Formula; Space group; Case; Method; Remark; Substitution energy [eV]
Ge4SeSn2Te5; P3m1; silver on the tin site (Ag_Sn) (3-fold site), 1 of 6 replaced; r2SCAN; doubtful: it includes the strain energy of another functional's geometry; 0.66